- copper indium aluminum telluride (Cu$_{2}$InAlTe$_{4}$) (space group I$\bar{4}$): r²SCAN+rVV10 percentage change in lattice constant a for a volume change of 1% 0.33, linear strain along c (%) per 1% increase in volume 0.33
- NaSm$_{3}$GeS$_{7}$ (space group P6$_{3}$), calculated at 300 K: DFT-r2SCAN lattice contribution to the thermal conductivity 2.1 W/mK, isotopically pure lattice thermal conductivity 2.1 W/mK, lattice contribution to the thermal conductivity with 100 nm grains 1.4 W/mK, thermal diffusivity α (lattice only) 1.2 mm²/s, ρc_v 1.75 MJ/(m³ K), heat-capacity-weighted phonon–phonon linewidth in per cent of frequency 1.8
- magnesium indium chromium sulfide (MgInCrS$_{4}$) (space group Imma): DFT-r2SCAN (remark: without LO-TO splitting) highest Γ-point phonon frequency 377 cm-1
- AgSO$_{4}$·H$_{2}$O (space group P$\bar{1}$): r²SCAN+rVV10 (remark: without LO-TO splitting) highest Γ-point phonon frequency 3351 cm-1
- TaVO4 (space group I41md): r²SCAN+U (remark: without LO-TO splitting) highest Γ-point phonon frequency 853 cm-1
- YSiBO$_{5}$ (space group P3$_{1}$), calculated at 300 K: DFT-r2SCAN frequency below which phonons contribute 50% of κ$_{L}$ 76 cm-1, frequency below which phonons contribute 90% of κ$_{L}$ 430 cm-1
- CuRhSiS4 (space group Imma), at 300 K: DFT-r2SCAN a-axis lattice thermal conductivity of a single 100 nm grain 6.8 W/mK, lattice contribution to the thermal conductivity along b within one grain of size 100 nm 6.3 W/mK, lattice contribution to the thermal conductivity along c within one grain of size 100 nm 6.0 W/mK
- CaBe2Ge2-type CeNi$_{2}$As$_{2}$: DFT-r2SCAN vibrational free energy at 50 K 28 meV/atom, vibrational free energy at 100 K 24 meV/atom, vibrational free energy at 200 K 4 meV/atom, vibrational free energy at 298 K -27 meV/atom, vibrational free energy at 600 K -167 meV/atom, vibrational free energy at 1000 K -411 meV/atom
- Sm$_{2}$OS$_{2}$ (space group P2$_{1}$/c): DFT-HSE06 ε$_{inf}$ 5.58, refractive index 2.36, optical birefringence 0.083, R (below E$_{g}$) 0.164, α$_{el}$ 14.9 Å³ per formula unit
- LaYZn2As2O2 (space group P4mm): DFT-r2SCAN ΔE$_{f}$ -2.05 eV/atom
- niobium oxide (NbO$_{2}$) (space group C2/m), mobile electrons: HSE06 + spin-orbit coupling Seebeck coefficient (1e+18 cm⁻³ doping, 300 K) -542 μV K⁻¹, Seebeck coefficient (1e+19 cm⁻³ doping, 300 K) -376 μV K⁻¹, Seebeck coefficient (1e+20 cm⁻³ doping, 300 K) -187 μV K⁻¹, Seebeck coefficient (1e+21 cm⁻³ doping, 300 K) -49 μV K⁻¹
- KMnBi intermetallic (space group P4/nmm): r²SCAN+rVV10 single-axis rms displacement u$_{rms}$ (K, 298 K) 0.142 angstrom, single-axis rms displacement u$_{rms}$ (Mn, 298 K) 0.122 angstrom, single-axis rms displacement u$_{rms}$ (Bi, 298 K) 0.115 angstrom